Computed values

crystal	symmetry	functional	lowest Γ-point phonon frequency excluding acoustic modes (imaginary reported as negative) [cm⁻¹]
ordered Hf0.6Zr0.4N	No. 12	PET-OMAD-S (machine-learned potential)	103.5
Pt4Ag3	No. 139	SevenNet-l3i5 (machine-learned potential)	30.93